Simulation summary

[PBEsol] Cs4PtO4 in C2/m: heat of formation = -1.15 eV per atom
[PET-OMat-S (machine-learned potential)] Fe4CoPdMn2 in I4/mmm: frequency of the lowest Γ-point optical mode (negative values denote imaginary frequencies) = 132.9 cm⁻¹
[r2SCAN] Y2Ru6Al3B in P-6m2: average DOS within approximately ±0.4 eV of the Fermi level = 0.972 states/eV per atom
[PBEsol] NiFe in Pm-3m: crystal density = 8.541 g/cm3, nearest-neighbor distance averaged over all atoms = 2.437 Å, unit-cell edge length a = 2.813 Å, ⟨d⟩ from the Ni site to its 8 NNs = 2.437 Å; vs observed: NiFe (tetrataenite, P4/mmm): density 8.275 g/cm³ (calculated from cell)
[r2SCAN] CuGePS in R3m, +3% shear strain between [0001] and [1-100]: calculated band-gap energy = 0.00 eV
[r2SCAN+D3(BJ)] fcc Ar, at 1.5 GPa (remark: doubtful): directionally averaged hole effective mass (harmonic mean) = 1.938 m_e
[LDA] PuBi in Fm-3m: heat of formation = -0.34 eV per atom; vs observed: formation enthalpy -117 kJ/mol (298 K)
[r2SCAN+D3(BJ)-ATM] W3VS6Se2 in P3m1: average volume per atom = 18.7 A^3/atom
[HSE06] SrCo2NiF8 in P2/m (remark: not the ground state; doubtful): electron band mass = 3.20 m_e
[PET-MAD-S 1.6+D3(BJ) (machine-learned potential)] AsFCl2 in Cm, at 1 GPa (remark: doubtful: it relaxed to a cell whose proportions differ from the given one's by over 8%): average volume per atom = 23.8 A^3/atom
[MACE-MPA-0 (machine-learned potential)] Hg2SiTe4 in I-42m: GH = 11.47 GPa, Young's modulus (Voigt–Reuss–Hill average) = 27.65 GPa, second-order elastic constant C11 = 24.78 GPa, second-order elastic constant C12 = 5.97 GPa, second-order elastic constant C13 = 13.17 GPa, second-order elastic constant C33 = 30.91 GPa
[TM] K2NaZnF6 in I4/m (remark: doubtful): average DOS within approximately ±0.2 eV of the Fermi level = 0.833 states/eV per atom